Calculated properties

SrLaMnTaO6 (Pc) by r2SCAN+U and HSE06 => position of the strongest infrared absorption band 317 cm^-1, band strength A of the most intense IR absorption 967 km/mol, sum of IR intensities 10138 km/mol, highest infrared-active longitudinal optical mode frequency 759 cm^-1
kappa-aluminum fluoride by r²SCAN => position of the strongest infrared absorption band 653 cm^-1, band strength A of the most intense IR absorption 278 km/mol, sum of IR intensities 1471 km/mol, highest infrared-active longitudinal optical mode frequency 811 cm^-1